DFT results

When Mg4Cd4Se3S5 [P-4m2] is calculated with the study of doping limits (r²SCAN, against HSE06's band edges), the p-type doping limit above the valence-band top is -0.21 eV, the n-type doping limit below the conduction-band bottom is -0.46 eV and the higher doping limit is -0.21 eV.
When Cs₂Nd₂Se₃S [R3̄m] is calculated with the study of doping limits (r²SCAN+rVV10, against HSE06's band edges), the p-type doping limit above the valence-band top is -0.09 eV, the n-type doping limit below the conduction-band bottom is -0.80 eV and the higher doping limit is -0.09 eV.
We ran the study of doping limits (r²SCAN, against HSE06's band edges) on CaSiO₃ [Cmcm] and found that its p-type doping limit above the valence-band top is 1.08 eV.
We ran the study of doping limits (r²SCAN, against HSE06's band edges) on MgZnSe2 [P-4m2] and found that its p-type doping limit above the valence-band top is 0.04 eV, its n-type doping limit below the conduction-band bottom is -0.21 eV and its higher doping limit is 0.04 eV.
When Ba₄Sr(O₂)₅ [I4/m] is calculated with the study of doping limits (r²SCAN, against HSE06's band edges), the p-type doping limit above the valence-band top is -0.03 eV and the n-type doping limit below the conduction-band bottom is 1.84 eV.
We ran the study of doping limits (r²SCAN, against HSE06's band edges) on Na₂ZnGeO₄ [I4̄] and found that its p-type doping limit above the valence-band top is 1.47 eV and its n-type doping limit below the conduction-band bottom is -0.09 eV.
When Al₇Sb₃Te₇ [R3] is calculated with the study of doping limits (r²SCAN+rVV10, against HSE06's band edges), the p-type doping limit above the valence-band top is 0.88 eV.
We ran the study of doping limits (r²SCAN+rVV10, against HSE06's band edges) on the calcium yttrium selenide CaY₂Se₄ [I4̄2d] and found that its p-type doping limit above the valence-band top is 1.07 eV and its n-type doping limit below the conduction-band bottom is 0.29 eV.
We ran the study of doping limits (r²SCAN, against HSE06's band edges) on the beryllium scandium sulfide BeSc₂S₄ [Pnma] and found that its p-type doping limit above the valence-band top is 0.32 eV and its n-type doping limit below the conduction-band bottom is 0.14 eV.
When anti-Ruddlesden-Popper Sr₄Sb₂O is calculated with the study of doping limits (r²SCAN+rVV10, against HSE06's band edges), the p-type doping limit above the valence-band top is -0.39 eV and the n-type doping limit below the conduction-band bottom is -0.69 eV.
When Na₂AgZn₂TaO₆ [C2/m] is calculated with the study of doping limits (r²SCAN, against HSE06's band edges), the p-type doping limit above the valence-band top is 0.25 eV, the n-type doping limit below the conduction-band bottom is 2.48 eV and the lower doping limit is 0.25 eV.
When SmZnAsO [R3̄m] is calculated with the study of doping limits (r²SCAN, against HSE06's band edges), the p-type doping limit above the valence-band top is -1.06 eV and the n-type doping limit below the conduction-band bottom is 0.64 eV.
We ran the study of doping limits (r²SCAN, against HSE06's band edges) on the beryllium molybdenum nitride Be₃MoN₄ [Pmn2₁] and found that its p-type doping limit above the valence-band top is 1.22 eV, its n-type doping limit below the conduction-band bottom is 0.03 eV and its higher doping limit is 1.22 eV.
We ran the study of doping limits (r²SCAN, against HSE06's band edges) on Mg₃Al₆Si₂C₈ [P2₁/c] and found that its p-type doping limit above the valence-band top is 0.88 eV, its n-type doping limit below the conduction-band bottom is 1.67 eV and its lower doping limit is 0.88 eV.
When the calcium phosphide Ca₃P₂ [C2/m] is calculated with the study of doping limits (r²SCAN, against HSE06's band edges), the p-type doping limit above the valence-band top is 0.76 eV and the n-type doping limit below the conduction-band bottom is -0.30 eV.
We ran the study of doping limits (r²SCAN, against HSE06's band edges) on the lead magnesium oxide PbMg₃₉O₄₀ [C2/m] and found that its p-type doping limit above the valence-band top is -0.81 eV and its n-type doping limit below the conduction-band bottom is 4.27 eV.
When gamma-Bi₂WO₆ is calculated with the study of doping limits (r²SCAN, against HSE06's band edges), the p-type doping limit above the valence-band top is 1.34 eV.
We ran the study of doping limits (r²SCAN+rVV10, against HSE06's band edges) on Sn₂GeO₆ [P4₂/mnm] and found that its p-type doping limit above the valence-band top is 0.65 eV and its n-type doping limit below the conduction-band bottom is -1.98 eV.
We ran the study of doping limits (r²SCAN, against HSE06's band edges) on NdCdAsO [R3̄m] and found that its p-type doping limit above the valence-band top is -0.69 eV.
We ran the study of doping limits (r²SCAN+rVV10, against HSE06's band edges) on Sr3SnO [R-3m] and found that its p-type doping limit above the valence-band top is -0.93 eV and its n-type doping limit below the conduction-band bottom is -0.11 eV.
We ran the study of doping limits (r²SCAN+rVV10, against HSE06's band edges) on Mg6NbSb2N9 [C2/m] and found that its p-type doping limit above the valence-band top is 0.92 eV, its n-type doping limit below the conduction-band bottom is 1.37 eV and its lower doping limit is 0.92 eV.
We ran the study of doping limits (r²SCAN+rVV10, against HSE06's band edges) on Zn3Ga2Al4Se12 [C2] and found that its p-type doping limit above the valence-band top is 0.95 eV, its n-type doping limit below the conduction-band bottom is 1.23 eV and its lower doping limit is 0.95 eV.
When Tl3VO4 [P63] is calculated with the study of doping limits (r²SCAN, against HSE06's band edges), the p-type doping limit above the valence-band top is 0.53 eV.
We ran the study of doping limits (r²SCAN+rVV10, against HSE06's band edges) on GaGeS₂ [P3̄m1] and found that its p-type doping limit above the valence-band top is -0.71 eV.